Simulation summary

Formula & Symmetry & System & Method & Result \\
\hline
Ca$_2$Cu$_2$Ag & Cmmm & (0 1 0) surface & r²SCAN & γ$_{surf}$ 0.74 J/m^2 \\
ThTa2O7 & Cmcm & - & r²SCAN & heat of formation -3.33 eV atom⁻¹ \\
Cd$_2$GeAs$_4$ & Pnma & interstitial N (N$_{\mathrm{i}}$) & the study of a defect (r2SCAN, against HSE06's band edges) & formation energy of the defect with the Fermi level at mid-gap, under growth conditions that favour it 3.44 eV; midgap interstitial formation energy E$_{form}$ relative to the elemental phase 2.41 eV \\
Sr$_5$Ti$_2$N$_6$ & C2/c & - & HSE06 & mean atomic volume 18.4 Å³ per atom \\
FeB-type YCu & Pnma & (2 1 1) surface & r²SCAN & workfunction 3.32 eV \\
Ag$_3$TeS & P2$_1$/c & carriers: holes & HSE06 with spin-orbit coupling where it matters, averaged at 300 K, over all directions & average hole effective mass (HSE06) 0.50 m_0 \\
Zr$_2$TaOs$_5$B$_2$ & P4/mbm & - & r²SCAN & magnetic moment 0.00 μB/atom \\
Y$_2$Ga$_3$Al$_3$(BO$_3$)$_8$ & P1 & - & r²SCAN & bulk modulus K 201 GPa \\
Sc5Pt2Bi & I4/mcm & - & r²SCAN & shear modulus 17 GPa; modulus of elasticity 46 GPa \\
Bi$_3$SbS$_6$ & P2$_1$/m & - & HSE06 with spin-orbit coupling & HSE06 direct–fundamental gap difference including SOC 0.08 eV; spin–orbit lowering of the HSE06 gap E$_g$ 0.33 eV \\
Sr$_3$Sb$_2$O$_8$ & R-3m & (11-23) surface & r²SCAN & γ$_{surf}$ 0.61 J/m^2 \\
Sb(BF4)F4 & Cmcm & - & r2SCAN+rVV10 & calculated density 3.69 g cm⁻³; decomposition energy (negative if stable) 37 meV/atom; cohesive energy 4.25 eV atom⁻¹ \\